## p(2×2)-O on Ru(0001) at a quarter monolayer in hcp hollows, band of the C-H stretch of CH bonded to two C and two Ru (one mode per cell) at the reacting site after the step RuCp2 → C10H9Ru* + H* (RuCp2 dissociates at a C-H bond of a ring), cell area 1.0 nm²
r2SCAN+rVV10 results
remark: not checked against measurements; the product may have lower forms
infrared intensity (per cell, field normal to the surface): 0.0 km/mol

## Si(100)-2×1 with the dangling bond of every dimer atom saturated by one Cl, etch step (*Si)2(*SiCl)SiCl + HCl(g) → (*Si)2SiCl2 + *SiHCl (HCl breaking the Si-Si dimer bond; doped with As; As in place of a subsurface Si, two bonds from the site), 1.18 nm² surface cell
transition-state theory on HSE06-D3(BJ)//r2SCAN+rVV10 results
remark: r2SCAN+rVV10 missed its lab check on barriers; a lower path may exist; a state is metallic, and so sensitive to the k-mesh; for very heavy doping, and the dopant's effect is uncertain by about 0.1 eV; its electronic state is in doubt
log10 of the rate of crossing the barrier in s⁻¹ (from the gas at 1 Torr, per free site, 25 °C): -26.7
log10 of the rate of crossing the barrier in s⁻¹ (from the gas at 1 Torr, per free site, 250 °C): -14.0
log10 of the rate of crossing the barrier in s⁻¹ (from the gas at 1 Torr, per free site, 600 °C): -7.2
log10 of the rate constant of crossing the barrier in s⁻¹ (from the adsorbed state, 25 °C): -21.0
log10 of the rate constant of crossing the barrier in s⁻¹ (from the adsorbed state, 250 °C): -7.4

## baddeleyite-type HfO2, Zr_Hf–S_O pair, charge +1, spin 1/2, on the O site with 3 Hf at a mean 2.08 Å, about C1 symmetry, nucleus: Hf with 6 O at 2.06 to 2.18 Å and 1 S at 2.44 Å, 2.44 Å from the atom with the most spin
DD-PBE0 on HSE06 geometries results
remark: this charge is never the stable one; the isotropic part lacks core polarization
isotropic ¹⁷⁷Hf hyperfine coupling a: -13.4 MHz
axial ¹⁷⁷Hf hyperfine coupling b (A∥ = a + 2b): -0.70 MHz

## a single Zn adatom on Rh(111)
transition-state theory on r2SCAN+rVV10 with PBEsol's prefactor results
remark: this method missed its lab check on barriers; the slab's magnetism may be an artefact
rate per path of hopping in the easiest direction (25 °C): 3e+10 s⁻¹
rate per path of hopping in the easiest direction (100 °C): 6.9e+10 s⁻¹

## cyclo[CCHCHCHCH] adsorbed on Al-terminated γ-TiAl(110) precovered with 15.3 Al per nm², surface cell area 1.37 nm²
rev-vdW-DF2 results
shortest bond from adsorbate C to surface Al: 2.00 Å
longest C-C bond length within the adsorbate: 1.44 Å
C-H bond length within the adsorbate: 1.09 Å

## amorphous Al2O3 with 7.2 OH/nm², band of the Al-O stretch of O bonded to two Al and Hf (one mode per cell) at the reacting site after the step O-H* + HfCl4 → O-HfCl3* + HCl, cell area 1.1 nm²
DFT (PBEsol) results
remark: one small patch, and a learned potential made the glass; other bonds also changed, which the equation doesn't show; the product may have lower forms
mean length of the stretching bonds: 1.840 Å

## *RuO2 → *RuO + *O on the Al/Ru-terminated RuAl(110) facet
optB88-vdW//rev-vdW-DF2 results
remark: this method puts whole depositions too far uphill
reaction energy (each species adsorbed separately): -0.14 eV

## amorphous indium gallium oxide with an atomic In:Ga ratio of 1:5, Ga atom (bonded to 4 O; 3.31 Å from the defect) at interstitial H (charge +1; as a hydroxyl; nearest metals Ga at 2.4 Å, Ga at 2.5 Å, In at 2.5 Å, Ga at 2.7 Å and Ga at 3.3 Å)
HSE06 on r2SCAN geometries results
remark: such values missed their lab check; a learned potential made the glass
quadrupole coupling C_Q of ⁷¹Ga: 17.0 MHz

## a-In–Ga–Zn–O with cation ratio In:Ga:Zn = 2:1:3, Zn atom (bonded to 4 O; 3.63 Å from the defect) at an O vacancy (charge +2; the missing O was bonded to 2 In and 1 Zn; nearest metals In at 2.3 Å, In at 2.5 Å, Zn at 2.8 Å, Ga at 2.9 Å and Ga at 3.0 Å)
r2SCAN meta-GGA results
remark: not checked against measurements; a learned potential made the glass; without the cell's charged background, about 0.2 eV higher per unit of positive charge; with the core hole its sign may differ
initial-state Zn 1s binding-energy shift (relative to its element's mean in the defect-free film): -0.22 eV
initial-state Zn 1s binding-energy shift (relative to the same atom without the defect): -0.11 eV

## reaction of Si(NH2)F2-N(SiH3)2 (cluster model of silicon nitride) with HO2⁻ in water that cleaves the Si-N bond of the cluster while leaving the O-O bond of HO2⁻ intact, 3 additional explicit H₂O, etchant at 1 mol L⁻¹, associative reaction path
LC-ωPBE-D3(BJ)/SMD//B3LYP-D4 results
remark: this method missed its lab check; the vibrations don't confirm a saddle
Gibbs energy of the third transition state relative to the separated reactants (Si-O forms, 25 °C): 7.3 kJ/mol

## rhodium silicide (RhSi) (space group Pnma), Fe_i migration, short axis b, intermediate axis a, long axis c
PBEsol on r2SCAN geometries results
remark: not checked against measurements
migration barrier (along [010]): 1.59 eV
migration barrier (within the (100) plane): 2.09 eV
migration barrier (in all three dimensions): 2.31 eV
solution energy at the highest saddle (against bulk Fe): 3.78 eV

## amorphous gallium zinc oxide with an atomic Ga:Zn ratio of 2:1, Ga atom (neighbours O at 1.85, 1.88 and 1.92 Å; H at 1.59 Å; nearest metal Ga at 3.16 Å; 1.59 Å from the defect) at an O vacancy holding one H (charge +1; as H on metal; the missing O was bonded to 2 Ga and 1 Zn; nearest metals Ga at 1.6 Å, Zn at 2.4 Å, Ga at 2.4 Å, Ga at 3.1 Å and Ga at 3.1 Å)
r2SCAN ΔSCF results
remark: not checked against measurements; a learned potential made the glass; without the cell's charged background, about 0.2 eV higher per unit of positive charge
core-level Ga 2p binding-energy shift (relative to its element's mean in the defect-free film): 0.56 eV

## gas-phase dissociative electron attachment e⁻ + AsMe2(NEt2) → AsMe2 + NEt2⁻
PBE0-D3(BJ)//ωB97X-D3(BJ) results
remark: not checked against measurements
thermochemical threshold energy at 0 K: 1.67 eV

## a-In–Ga–Zn–O with cation ratio In:Ga:Zn = 1:2:1, Ga atom (neighbours O at 1.82, 1.89 and 1.94 Å; H at 1.60 Å; nearest metal Zn at 3.19 Å; 1.6 Å from the defect) at an O vacancy holding one H (charge -1; as H on metal; the missing O was bonded to 1 In, 1 Ga and 1 Zn; nearest metals Ga at 1.8 Å, Zn at 2.1 Å, In at 2.6 Å, Zn at 3.0 Å and Ga at 3.2 Å)
r2SCAN meta-GGA results
remark: not checked against measurements; a learned potential made the glass; it may ionize in a larger cell; metals trap two of the electrons, and in HSE06 such forms are almost never as stable as charge +1; without the cell's charged background, about 0.2 eV higher per unit of positive charge; with the core hole its sign may differ
initial-state Ga 1s binding-energy shift (relative to its element's mean in the defect-free film): 0.49 eV
initial-state Ga 1s binding-energy shift (relative to the same atom without the defect): 0.32 eV

## a-In–Ga–Zn–O with cation ratio In:Ga:Zn = 1:1:4, O atom (bonded to 1 In and 3 Zn at 1.90 to 2.06 Å), defect-free, melt-quenched sample 6
LAK on r2SCAN geometries results
remark: such values missed their lab check; a learned potential made the glass
quadrupole coupling C_Q of ¹⁷O: 1.73 MHz

## a-In–Ga–Zn–O with cation ratio In:Ga:Zn = 10:1:1, In atom (bonded to 5 O; 3.85 Å from the defect) at interstitial H (charge -1; as a hydroxyl; nearest metals In at 2.4 Å, In at 2.7 Å, In at 2.8 Å, Ga at 2.9 Å and In at 3.4 Å)
HSE06 on r2SCAN geometries results
remark: such values missed their lab check, which had only other elements; a learned potential made the glass; the structure isn't a minimum in HSE06; it may ionize in a larger cell; metals trap two of the electrons, and in HSE06 such forms are almost never as stable as charge +1; includes a lasting rearrangement of the glass
quadrupole coupling C_Q of ¹¹⁵In: -201 MHz